First-principles data

DFT-LDA run on TaNbRu5Co in P4/mmm, neutral Ru vacancy (next to 4 Nb and 8 Ru), 32-atom cell, from the pure elements (remark: doubtful: it includes the strain energy of another functional's geometry) finished: defect formation energy = 2.83 eV
MACE-MPA-0 (machine-learned potential) run on Sc3AlO6 in C2/m, neutral O vacancy (3-fold site), 40-atom cell, from the pure elements finished: defect formation energy = 4.47 eV
r²SCAN+rVV10 run on cadmium indium selenide (CdIn2Se4) in No. 121, neutral In on the Cd site (In_Cd), 28-atom supercell, elemental reference states finished: defect formation energy = 0.92 eV
DFT (PBEsol) run on intermetallic Ca5AuZn4 in No. 123, neutral Zn-site vacancy (V_Zn) (site 1 of 2), 40-atom supercell, elemental reference states finished: defect formation energy = 0.74 eV
r2SCAN meta-GGA run on Cd5ZnS5Te in P3m1, neutral S vacancy (site 2 of 5), 36-atom cell, from the pure elements finished: defect formation energy = 3.16 eV
vdW-DF-cx run on KLaSiSe4 in P21, neutral Se vacancy (site 2 of 4), 28-atom cell, from the pure elements (remark: doubtful: it includes the strain energy of another functional's geometry) finished: defect formation energy = 2.44 eV
r2SCAN meta-GGA run on YPt6B2 in P6/mmm, neutral B vacancy, 54-atom cell, from the pure elements finished: defect formation energy = 1.44 eV
DFT (PBEsol) run on RbNa2Cu3P2 in R-3m, neutral Na vacancy, 32-atom cell, from the pure elements finished: defect formation energy = 1.59 eV